First-principles data

We ran hybrid DFT (HSE06) on HgGaAlTeSe$_{3}$ (P1, no. 1) (remark: doubtful: it includes the strain energy of another functional's geometry) and found that its formation energy referenced to the I-4 phases of HgGaAlTe$_{4}$ and HgGaAlSe$_{4}$ is 7.413 meV/atom.
We ran HISS on HgGaAlTe2Se2 (C2) (remark: doubtful: it includes the strain energy of another functional's geometry) and found that its formation energy referenced to the I-4 phases of HgGaAlTe$_{4}$ and HgGaAlSe$_{4}$ is 9.868 meV/atom.